{"formula": "Ni₃Zn₂O₈", "sg": "C2/m", "xc": "Boltzmann transport at a constant relaxation time (r2SCAN's bands fitted to HSE06's, with spin-orbit coupling)", "peak thermoelectric power factor (PF) for electrons at 600 K with a constant relaxation time of 10 fs [μW/(cm K²)]": 44.2, "(S²σ)_max for electron doping along the highest-PF axis (CRTA, τ = 10 fs, T = 600 K) [μW/(cm K²)]": 66.9, "power factor S²σ at optimal hole doping at 600 K for a relaxation time of 10 fs [μW/(cm K²)]": 28.5, "(S²σ)_max for hole doping along the highest-PF axis (CRTA, τ = 10 fs, T = 600 K) [μW/(cm K²)]": 45.3, "inertial (conductivity) effective mass at 10²¹ electrons/cm³ and 600 K [m₀]": 1.87, "Seebeck coefficient at 600 K and an electron concentration of 10²¹ cm⁻³ in the constant relaxation time approximation [μV/K]": -171}
{"formula": "HfTe", "sg": "P6̄m2", "xc": "Boltzmann transport at a constant relaxation time (r2SCAN's bands fitted to HSE06's, with spin-orbit coupling)", "peak thermoelectric power factor (PF) for electrons at 600 K with a constant relaxation time of 10 fs [μW/(cm K²)]": 77.6, "(S²σ)_max for electron doping along the highest-PF axis (CRTA, τ = 10 fs, T = 600 K) [μW/(cm K²)]": 82.7, "undoped Seebeck coefficient at 600 K [μV/K]": -11, "conductivity effective mass at an electron concentration of 10²⁰ cm⁻³ and 600 K [m₀]": 0.43, "S (n-type, 10²⁰ cm⁻³, 600 K, constant τ) [μV/K]": -88, "transport effective mass of holes for p = 10²⁰ cm⁻³ at 600 K [m₀]": 0.21}
{"formula": "cubic perovskite CsCdBr3", "sg": "Pm-3m", "case": "temperature: 600, doping: 21", "xc": "r2SCAN with spin-orbit coupling", "peak thermoelectric power factor (PF) for electrons at 600 K with a constant relaxation time of 10 fs [μW/(cm K²)]": 5.0, "(S²σ)_max for electron doping along the highest-PF axis (CRTA, τ = 10 fs, T = 600 K) [μW/(cm K²)]": 5.0, "hole conductivity effective mass at p = 10²¹ cm⁻³ and 600 K [m₀]": 1.90, "power factor S²σ at optimal hole doping at 600 K for a relaxation time of 10 fs [μW/(cm K²)]": 54.7, "(S²σ)_max for hole doping along the highest-PF axis (CRTA, τ = 10 fs, T = 600 K) [μW/(cm K²)]": 54.7}
{"formula": "SnAl₂ZnN₄", "sg": "I4̄", "case": "temperature: 600, bands: hse06, doping: 21", "xc": "Boltzmann transport at a constant relaxation time (r2SCAN's bands fitted to HSE06's, with spin-orbit coupling)", "peak thermoelectric power factor (PF) for electrons at 600 K with a constant relaxation time of 10 fs [μW/(cm K²)]": 5.6, "(S²σ)_max for electron doping along the highest-PF axis (CRTA, τ = 10 fs, T = 600 K) [μW/(cm K²)]": 5.6, "best-to-worst-axis S²σ ratio at 600 K, at the electron concentration that maximises the best-axis S²σ": 1.0, "thermoelectric power for 10²¹ holes/cm³ at 600 K assuming a constant relaxation time [μV/K]": 214, "hole conductivity effective mass at p = 10²¹ cm⁻³ and 600 K [m₀]": 1.61, "Nv*K* (p = 10²¹ cm⁻³, T = 600 K)": 6.2}
{"formula": "PtGeTe", "sg": "Pca2₁", "xc": "Boltzmann transport at a constant relaxation time (r2SCAN's bands fitted to HSE06's, with spin-orbit coupling)", "peak thermoelectric power factor (PF) for electrons at 600 K with a constant relaxation time of 10 fs [μW/(cm K²)]": 21.4, "(S²σ)_max for electron doping along the highest-PF axis (CRTA, τ = 10 fs, T = 600 K) [μW/(cm K²)]": 28.5, "power factor S²σ at optimal hole doping at 600 K for a relaxation time of 10 fs [μW/(cm K²)]": 75.5, "(S²σ)_max for hole doping along the highest-PF axis (CRTA, τ = 10 fs, T = 600 K) [μW/(cm K²)]": 83.2, "undoped Seebeck coefficient at 600 K [μV/K]": 175, "inertial (conductivity) effective mass at 10²¹ electrons/cm³ and 600 K [m₀]": 0.49}